Simulation summary

According to r2SCAN, interstitially dissolved O at the Σ5 (310)[001] symmetric tilt GB of fcc Cu (O at one atom per 0.20 nm² of GB, loading along the GB normal at 0 K, no Poisson relaxation, 40-site bicrystal cell, narrowest dimension 3.6 Å, GB separation 12 Å, strain from clean bicrystal length L0, σ > 0 in tension) (remark: not fully relaxed; a rearranged structure's, as it has already given way in part) has a normal traction at 22.5% strain of 6.6 GPa and a normal traction at 24% strain of 7.1 GPa.
According to r2SCAN, H_i defect in amorphous In-Ga-Zn oxide, cation ratio In:Ga:Zn = 2:1:2 (average over sites) (remark: a learned potential made the glass; not checked against measurements; leaves out levels buried in the valence band, so may be too shallow; some of its traps are shallow in r2SCAN, and may ionise in a larger cell) has an occupied KS defect state energy referenced to the conduction-band minimum in the -1 charge state, as OH beside two trapped electrons of -0.19 eV.
At the ωB97X-D3(BJ) level, gaseous RhCp(NCMe)⁺ (doublet, rearranged, cation of: (acetonitrile)(cyclopentadienyl)rhodium) shows an energy of zero-point vibrations of 3.597 eV.
According to r²SCAN-D4/SMD//B3LYP-D4, the indium silicate wet-etch step in which aqueous HF2⁻ cleaves the In–O bond of the model cluster [In(OH)3-OSi(OH)3]⁻ (3 additional explicit waters, etchant concentration 1 mol L⁻¹, via initial coordination of the entering ligand to the metal, not the lowest route located) (remark: this method missed its lab check; continuum solvation is poor at so high a charge; the metal has fewer neighbors than in many solids, so may react far more easily than its film; the metal may hold too few waters; ωB97M-V's barriers on metals are below measured ones; forms with a further bridge, which can be much lower, were left out) has a ΔG‡ at 25 °C (maximum rise in G from the reactants or any prior minimum) of 22.9 kJ/mol.
According to LAK on r²SCAN geometries, a Zn atom (bonded to 4 O; 3.63 Å from the defect) at an O vacancy (charge +2; the missing O was bonded to 1 In, 1 Ga and 2 Zn; nearest metals Ga at 2.0 Å, Zn at 2.1 Å, Zn at 2.5 Å, In at 2.7 Å and Ga at 3.5 Å) in amorphous In-Ga-Zn oxide (In:Ga:Zn = 1:3:2) (remark: such values missed their lab check; a learned potential made the glass; includes a lasting rearrangement of the glass) has a zinc-67 quadrupolar coupling C_Q of 22.9 MHz.
According to r²SCAN on r²SCAN+rVV10 geometries, a Cl atom (in Cl4W; bonded to W, and to 3 Ta of the surface; one of 4 alike) of the adsorbed product of the step WCl5 → WCl4* + Cl* on bare Ta(110) slab (surface concentration Γ = 0.81 nm⁻²) (remark: the product may have lower forms) has a ground-state QTAIM charge of Cl of -0.71 e, a QTAIM charge of Cl in the presence of the core hole, including the hole's charge of -0.19 e and an extra electrons in the adsorbate's Bader volumes with the core hole relative to the ground state (overestimate of charge transfer) of 0.64.
According to r²SCAN+rVV10, the band of the Si-O stretch of OH bonded to Si (mixed with the bend of OH bonded to Si; motion of the slab's own bonds; 8 modes per cell) at the reacting site before the step O-H* + HfCl4 → O-HfCl3* + HCl on hydroxylated (101) face of α-cristobalite SiO2 with 4.9 OH nm⁻² present as single silanols (cell area 1.6 nm²) (remark: not checked against measurements) has an infrared intensity per cell for polarization perpendicular to the surface of 620 km/mol.
According to optB86b-vdW, a 0°-aligned WS2 bilayer undergoing interlayer slip from AbA-BcB to AbA-CaC stacking (-4% equibiaxial strain, bottom-up stacking notation, uppercase anions) (remark: not checked against measurements; this method probably binds layers somewhat too strongly) has a binding energy between the layers of 25.60 meV/Å^2, an energy barrier to lateral sliding of the layers of 12.20 meV per unit cell and a lateral sliding barrier divided by the in-plane cell area of 1.523 meV/Å^2.
At the r²SCAN molecular dynamics level, one impact of a neutral 25 eV Ne atom on Cl-Si(100)(2×1) with one Si-Cl bond on each dimer atom (0° incidence, line of flight 1.91 Å from Si located 1.2 Å under the top and 0.14 Å from Si located 2.5 Å under the top, surface temperature 0 K, depths relative to the host's highest atom, below positive) (remark: one trajectory, not a mean) shows a r(projectile–nearest atom) at t = 26.2 fs of 2.27 Å, a r(projectile–nearest atom) at t = 30.7 fs of 1.79 Å, a r(projectile–nearest atom) at t = 37.3 fs of 1.22 Å, a r(projectile–nearest atom) at t = 61.6 fs of 2.49 Å, a r(projectile–nearest atom) at t = 120.2 fs of 2.51 Å and a r(projectile–nearest atom) at t = 225.2 fs of 2.89 Å.
At the HISS level, C substituting for Si near the SiO2/4H-SiC interfaces on the (0001) and (000-1) faces, model 3 (C-coordinated site (CN = 4) in 4H-SiC, d = 3.8 Å from interface 2, (000-1) C face in contact with SiO2) (remark: one site in one model; shallow levels aren't counted) shows a stable net charge throughout the forbidden gap of the 4H polytype of SiC of 0.00 e.
At the HSE06 (partly with r²SCAN force constants) + T-matrix level, carbon-site calcium (CaC) in zinc-blende carborundum (charge state +2, Ca relaxed off-center) (remark: not checked against measurements; the defect's scattering is probably a little low; a charged defect's resonance can depend on the cell's size; from a small supercell, whose images affect the defect strongly) shows a lowest resonant phonon-scattering frequency, sharp or broad, from the scattering phase shifts of 3.7 THz.
At the optB88-vdW//rev-vdW-DF2 level, the reaction acac* → CH3C(CH)O* + CH3CO* on Al-terminated NiAl(100) (acac: acetylacetonate) (remark: the same calculation in rev-vdW-DF2 missed its lab check; the barrier may be too low, as DFT didn't follow the whole path) shows an activation barrier relative to the adsorbed reactant of 0.43 eV.